At the r²SCAN level, La5Zn4Al (101) in P4/mmm (t_film = 10.9 Å) shows a workfunction of 3.12 eV.
According to r²SCAN+SOC, YScSe2 (11-20) in R3m (t_film = 7.6 Å) has a workfunction of 3.16 eV.
At the r²SCAN level, HfCu2 (10-11) in P6/mmm (t_film = 20.1 Å) shows a workfunction of 4.21 eV.
According to PBEsol, La6AgIn5 (100) in Cmmm (t_film = 8.2 Å) has a workfunction of 3.35 eV.
At the r²SCAN+SOC level, Sr2N2Cl (010) in C2/c (t_film = 4.1 Å) shows a workfunction of 1.62 eV.
At the WC level, the (001) surface of RhSn4 in I41/acd (11.6 Å film) shows a workfunction of 4.23 eV.
According to r²SCAN+rVV10, an atomically thin sheet of PtNb2S6 in C2/m (1L) (remark: doubtful) has a workfunction of 5.72 eV.
At the r²SCAN+SOC level, LaZn4 (110) in Cmcm (t_film = 21.3 Å) shows a workfunction of 3.55 eV.
At the HSE06 level, ordered Hf0.5Zr0.5Cu3 (11-20) in R-3 (t_film = 3.7 Å) shows a workfunction of 4.56 eV.
According to HISS, the (11-20) surface of HfTi2MoN4 in P-3m1 (5.9 Å film) (remark: doubtful: the cells may differ in a second way, such as a distortion that only some of them made, so their differences needn't come from the stated change) has a workfunction of 3.02 eV.
According to PBEsol, a thin (10-10)-oriented layer of TaCrGe (≈12-Å-thick layer, indices in the ordered crystal's lattice basis) has a workfunction of 4.54 eV.
According to PBEsol, SrNiCu2 (10-10) in R-3m (t_film = 7.1 Å) has a workfunction of 3.66 eV.
At the r²SCAN+rVV10 level, IrCo2Ni2Al5 (110) in P4mm (t_film = 6.1 Å) shows a workfunction of 4.96 eV.
At the PBEsol level, La4Pd2Ag5 (100) in P2/m (t_film = 14.8 Å) shows a workfunction of 3.65 eV.
At the PBEsol level, CaCu4P2 (001) in P42/mnm (t_film = 5.6 Å) shows a workfunction of 4.28 eV.
At the vdW-DF2 level, RbKPtTe2 (100) in Imm2 (t_film = 10.0 Å) (remark: doubtful) shows a workfunction of 3.30 eV.
According to BEEF-vdW, U2Ni2Sn (100) in P4/mbm (t_film = 13.3 Å) (remark: doubtful) has a workfunction of 3.67 eV.
At the HSE06 level, Sc3PtGa5 (10-10) in P-62m (t_film = 5.7 Å) shows a workfunction of 3.96 eV.
According to r²SCAN, a (100) film of Pd4Au5 (about 8 Å thick ({110} on the underlying cubic axes), with Cu for the outermost Au) has a workfunction of 4.71 eV.
At the LDA level, the (100) surface of HfFeGe in I4/mmm (7.5 Å film) shows a workfunction of 4.65 eV.
According to PBEsol, the (110) surface of MgCo5Ga4 in P4/mmm (4.1 Å film) has a workfunction of 4.40 eV.
According to PBEsol, a (100) film of Co3Pt2Ni4 (about 11 Å thick (on the ordered crystal's own axes)) has a workfunction of 4.79 eV.
At the r²SCAN+rVV10+SOC level, Sc3Pd2In3 (10-10) in P-62m (t_film = 19.2 Å) shows a workfunction of 3.71 eV.
According to r²SCAN, the (001) surface of MnIr2Ni6 in P-1 (5.4 Å film) (remark: not the ground state) has a workfunction of 4.36 eV.